DD-PBE0 on HSE06 geometries predicts that a missing oxygen atom complexed with scandium incorporated on the hafnium sublattice (V_O–Sc_Hf) in m-hafnium(IV) oxide (charge +2, spin 1/2, on the O site with 3 Hf at a mean 2.08 Å, about C1 symmetry, nucleus: Hf with 7 O at 2.03 to 2.23 Å, 2.19 Å from the atom with the most spin) has a local spin population from Voronoi analysis of -0.009 electrons.
DD-PBE0 on HSE06 geometries gives Cl on C's site next to vanadium (V, which isn't a vacancy) on Si's site in 4H-SiC (P63mc) (4H polytype, charge 0, spin 1, on the quasi-cubic site of C and the quasi-cubic site of Si, about Cs symmetry, nucleus: Si with 4 C at 1.85 to 1.93 Å, 2.7 Å from the atom with the most spin) a local spin population from Voronoi analysis of 0.019 electrons.
PBEsol on HSE06 geometries predicts that tin incorporated on the silicon sublattice complexed with gallium incorporated on the silicon sublattice (Sn_Si–Ga_Si) in alpha-quartz silicon(IV) oxide (P3₂21) (charge 0, spin 1/2, about C1 symmetry, nucleus: Si with 4 O at 1.60 to 1.62 Å, 4.68 Å from the atom with the most spin) has a local spin population from Voronoi analysis of 0.000 electrons.
HSE06 gives B on Ga's site next to a vacancy of Ga in zinc-blende GaAs (F-43m) (charge 0, spin 3/2, about Cs symmetry, nucleus: As with 4 Ga at 2.45 to 2.47 Å, 7.27 Å from the atom with the most spin, mean of 2 alike) (remark: the ground state is unsure) a local spin population from Voronoi analysis of 0.041 electrons, a s-orbital spin population in the atom's PAW sphere of 0.002 electrons and a p-projected spin magnetization within the atom's PAW sphere of 0.022 electrons.
HSE06 predicts that hafnium incorporated on the lanthanum sublattice complexed with hafnium incorporated on the lanthanum sublattice (Hf_La–Hf_La) in A-type lanthanum sesquioxide (charge +1, spin 1/2, about C1 symmetry, nucleus: La with 7 O at 2.40 to 2.85 Å, 5.08 Å from the atom with the most spin) (remark: this charge is never the stable one) has a local spin population from Voronoi analysis of 0.050 electrons, a p-projected spin magnetization within the atom's PAW sphere of 0.002 electrons, an integrated d spin density inside the atomic PAW sphere of 0.020 electrons and a Nf↑ − Nf↓ in the atom's PAW sphere of 0.007 electrons.
HSE06 predicts that an interstitial oxygen atom complexed with a substitutional nitrogen atom (Oᵢ–N_Ge) in Ge (germanium) (at the measured lattice, charge 0, spin 1/2, about C1 symmetry, nucleus: Ge with 4 Ge at 2.45 Å, 4.03 Å from the atom with the most spin, the higher in isotropic coupling's size of 2 such) has a local spin population from Voronoi analysis of 0.035 electrons, a s-orbital spin population in the atom's PAW sphere of 0.004 electrons, a p-projected spin magnetization within the atom's PAW sphere of 0.016 electrons and an integrated d spin density inside the atomic PAW sphere of 0.001 electrons.
r2SCAN on HSE06 geometries predicts that N on O's site next to N on O's site in rutile SnO2 (P42/mnm) (charge +2, spin 1, about C1 symmetry, nucleus: N with 1 N at 1.28 Å and 2 Sn at 2.12 to 2.34 Å, part of the defect and with the most spin) has a local spin population from Voronoi analysis of 0.866 electrons.
DD-PBE0 on HSE06 geometries predicts that rhenium incorporated on the silicon sublattice (Re_Si) in β-trisilicon tetranitride (P6₃/m) (charge +1, spin 1, about Cs symmetry, nucleus: Si with 4 N at 1.71 to 1.75 Å, 3.15 Å from the atom with the most spin) has a local spin population from Voronoi analysis of 0.009 electrons.
r2SCAN on HSE06 geometries gives phosphorus incorporated on the silicon sublattice complexed with nitrogen incorporated on the oxygen sublattice (P_Si–N_O) in HfSiO₄ (hafnium(IV) silicate) (I4₁/amd) (charge +1, spin 1/2, about Cs symmetry, nucleus: Si with 4 O at 1.62 to 1.63 Å, 4.05 Å from the atom with the most spin) a local spin population from Voronoi analysis of 0.000 electrons.
DD-PBE0 on HSE06 geometries predicts that nitrogen incorporated on the oxygen sublattice complexed with silver incorporated on the zinc sublattice (N_O–Ag_Zn) in ZnO (zinc monoxide) (charge -1, spin 1/2, about C3v symmetry, nucleus: Ag with 1 N at 2.14 Å and 3 O at 2.25 to 2.26 Å, part of the defect, 2.14 Å from the atom with the most spin) has a local spin population from Voronoi analysis of 0.239 electrons.
r2SCAN on HSE06 geometries predicts that Cl on O's site next to Ga on Zr's site in monoclinic ZrO2 (P21/c) (charge -1, spin 1/2, on the O site with 3 Zr at a mean 2.09 Å, about C1 symmetry, nucleus: Zr with 6 O at 2.12 to 2.29 Å and 1 Cl at 2.51 Å, with the most spin) (remark: this charge is never the stable one) has a local spin population from Voronoi analysis of 0.322 electrons.
DD-PBE0 on HSE06 geometries predicts that platinum incorporated on the silicon sublattice (Pt_Si) in zinc-blende Si₀.₅Ge₀.₅ (an ordered alloy, charge +1, spin 1/2, about C3v symmetry, nucleus: Si with 4 Ge at 2.40 Å, 7.8 Å from the atom with the most spin, mean of 3 alike) (remark: sensitive to the k-mesh) has a local spin population from Voronoi analysis of 0.012 electrons.
r2SCAN on HSE06 geometries gives an interstitial copper atom (Cuᵢ) in Si (elemental silicon) (charge 0, spin 1/2, about Td symmetry, nucleus: Si with 4 Si at 2.36 to 2.39 Å and 1 Cu at 2.71 Å, 2.71 Å from the atom with the most spin, mean of 6 alike) (remark: probably depends on the cell's size) a local spin population from Voronoi analysis of 0.010 electrons.
r2SCAN on HSE06 geometries gives Ge on C's site next to N on C's site in C (Fd-3m) (charge 0, spin 1/2, about Cs symmetry, nucleus: C with 4 C at 1.49 to 1.55 Å, 1.49 Å from the atom with the most spin, mean of 2 alike) a local spin population from Voronoi analysis of -0.005 electrons.
r2SCAN on HSE06 geometries predicts that zinc incorporated on the aluminum sublattice complexed with hafnium incorporated on the aluminum sublattice (Zn_Al–Hf_Al) in AlN (aluminium nitride) (charge -1, spin 1/2, about Cs symmetry, nucleus: N with 4 Al at 1.87 to 1.90 Å, 3.66 Å from the atom with the most spin, mean of 2 alike) has a local spin population from Voronoi analysis of 0.037 electrons.
r2SCAN on HSE06 geometries gives aluminum incorporated on the yttrium sublattice (Al_Y) in C-type yttrium sesquioxide (charge +2, spin 1, on the Y site with 6 O at a mean 2.28 Å, about C2 symmetry, nucleus: Y with 6 O at 2.22 to 2.48 Å, 2.34 Å from the atom with the most spin, mean of 2 alike) a local spin population from Voronoi analysis of -0.007 electrons.